zinc tin nitride (ZnSnN2) (space group P-6m2, hexagonal)
functional: PBE+D3(BJ)
volume per atom: 14.8 Å3/atom